Computed values

Q: What does RPBE//rev-vdW-DF2 give for the reaction Rh(hfac)(CO)2(g) + 2 CH3OH(g) → Rh(s) + 3/2 C2H2(g) + 6 CO(g) + 6 HF(g) (hfac: hexafluoroacetylacetonate) (remark: this method missed its lab check, putting depositions too far uphill)?
A: The ΔE_rxn (electronic) is 5.00 eV, the free energy of reaction, ΔG_r, at 200 °C and a partial pressure of 1 bar for each gas is -3.39 eV, the free energy of reaction, ΔG_r, at 300 °C and a partial pressure of 1 bar for each gas is -4.97 eV and the free energy of reaction, ΔG_r, at 400 °C and a partial pressure of 1 bar for each gas is -6.54 eV.

Task: estimate the r²SCAN result for an O atom (bonded to 3 Ga; 3.99 Å from the defect) at interstitial H (charge +1; as a hydroxyl; nearest metals Ga at 2.5 Å, Ga at 2.6 Å, In at 2.6 Å, In at 2.7 Å and In at 2.7 Å) in amorphous InGaZnO4 (cooled at 3 K/ps) (remark: such values missed their lab check; a learned potential made the glass).
Answer: electric quadrupole coupling constant C_Q of the O-17 nucleus 5.32 MHz and asymmetry parameter of the nuclear quadrupole interaction 0.34

Task: estimate the r2SCAN+rVV10 result for O-covered Ru(10-10) at a coverage of 8.7 O atoms/nm², starting from the clean surface (surface unit cell of 0.92 nm²) (remark: from a provisional projection; r2SCAN+rVV10's magnetism here may be an artefact).
Answer: arithmetic mean of the O-Ru ICOHP over added O atoms bonded to 3 Ru -3.32 eV and average O–Ru ICOBI of added O atoms coordinated to 3 Ru 0.47

Task: estimate the PBEsol on HSE06 geometries result for a complex of silicon-site phosphorus and oxygen-site carbon in quartz (SiO2) (space group P3_221, No. 154) (charge +1, spin 1, about C1 symmetry, nucleus: O with 2 Si at 1.60 to 1.62 Å, 2.79 Å from the atom with the most spin).
Answer: ¹⁷O isotropic hyperfine coupling constant -0.24 MHz, ¹⁷O dipolar hyperfine coupling T (A∥ = a_iso + 2T) -2.52 MHz, ¹⁷O quadrupolar coupling constant C_Q -4.93 MHz and spin-up minus spin-down electron count in the atom's Voronoi cell 0.035 electrons

Task: estimate the PBEsol + dilute-defect thermodynamics result for a lutetium-site vacancy in Al3Lu (space group Pm-3m, No. 221) (remark: not checked against measurements).
Answer: low-T effective defect formation energy, E_f^eff, for the on-stoichiometry crystal 1.35 eV

Task: estimate the HSE06 (partly with r2SCAN force constants) + T-matrix and Boltzmann transport result for Li on Si's site in 3C-SiC (space group F-43m) (neutral, 3 unpaired electrons, 1e20 defects/cm³) (remark: the same calculation in r2SCAN missed its lab check; leaves out scattering by the defect's spin or reorientation; may not be converged in the phonon mesh; the change in the bonds probably reaches beyond the atoms calculated; from a small supercell, whose images affect the defect strongly).
Answer: lattice thermal conductivity κ_L at 200 K 333 W m⁻¹ K⁻¹, lattice thermal conductivity κ_L at 400 K 185 W m⁻¹ K⁻¹ and lattice thermal conductivity κ_L at 600 K 133 W m⁻¹ K⁻¹

Task: estimate the PBEsol result for indium hopping between interstitial positions in zircon-type HfSiO4 (path: the lowest for long-range travel along one line, charge +3) (remark: a rival form or path lies close; not checked against measurements).
Answer: migration volume (positive if pressure raises the barrier) -0.1 Å3, ∂E_m/∂ε_biax in the (001) plane, tensile strain positive -222 meV/% and strain coefficient of the migration energy under uniaxial tension along [100] -105 meV/%

Task: estimate the HISS + transition-state theory with a kT/h prefactor result for an O vacancy near the interface of amorphous Al2O3 on amorphous In3GaZn2O8 (2.2 Å into the amorphous Al2O3 from interface 1, total charge +1, reaction: H in the O vacancy → the vacancy + H on a nearby anion) (remark: one path at one site in one model; an end point may not be fully relaxed; more than one step, with one saddle converged; the products have a lower arrangement; not checked against measurements).
Answer: log10(k_reverse [s⁻¹]) at 125 °C, incl. ZPE -19.8 and log10(k_reverse [s⁻¹]) at 400 °C, incl. ZPE -6.2

Task: estimate the B2GP-PLYP-D3(BJ)//ωB97X-D3(BJ) result for the gas-phase dissociative electron attachment e⁻ + SiH3(SH) → SiH2(SH)⁻ + H (remark: not checked against measurements).
Answer: thermochemical threshold E_th(0 K) 2.12 eV

Task: estimate the DD-r2SCAN result for a ruthenium interstitial in m-HfO2 (μ_tot(q = +4) = 2 μB, μ_tot(q = +3) = 1 μB) (remark: an unsure charge correction; the host also self-traps holes; such values missed their lab check).
Answer: vertical photoluminescence energy for hole capture at charge +3 0.44 eV and vertical optical transition energy for hole ionization at q = +4 2.38 eV

Q: What does RPBE on r2SCAN geometries give for Co on N's site in V2N (space group P-31m) (the lowest of the inequivalent sites, rich limits set by the pure elements or spontaneous vacancies, ignoring other compounds) (remark: not checked against measurements)?
A: The dissolution energy of Co from bulk Co (V-rich) is 2.13 eV and the dissolution energy of Co from bulk Co (N-rich) is 4.67 eV.

Task: estimate the r²SCAN result for Al_Ti in the TiN(111)/m-HfO2(001)/TiN(111) stack (6.3×10¹³ cm⁻² in the electrode's outermost atomic plane at interface 1, on a site with bonds to 1 Hf, 3 N and 1 O) (remark: one site in one model; not checked against measurements).
Answer: E_f at the electrode Fermi level, relative to fcc Al and hcp Ti 1.32 eV

Q: What does PBEsol + Boltzmann transport with a constant mean free path give for SrZn5 (space group Pnma, No. 62) (structure optimized with r2SCAN, axes chosen so that a > c > b) (remark: the same calculation in r2SCAN missed its lab check)?
A: The apparent charge-carrier density from the modulus of the mean Hall constant at 295 K is 2.34 ×10²² cm⁻³ and the Hall mobility per nanometre of carrier mean free path (T = 295 K) is 1.42 cm² V⁻¹ s⁻¹.

Q: What does ωB97M-V//ωB97X-D3(BJ) give for gaseous SeOCl⁺ (cation of: chlorooxoselenium)?
A: The 2S+1 (ground state) is 1.

Q: What does PBE0-D3(BJ)//ωB97X-D3(BJ) give for the dissociative attachment process e + BrCN → Br + CN⁻ in the gas phase (parent molecule: cyanogen bromide) (remark: not checked against measurements)?
A: The thermochemical threshold E_th(0 K) is 0.08 eV.

Task: estimate the rev-vdW-DF2 result for the reaction CNH2* → NH2* + C* on Si-terminated ZrSi2(021) (axes c < a < b) (remark: this method missed its lab check).
Answer: activation energy from the adsorbed reactant 0.58 eV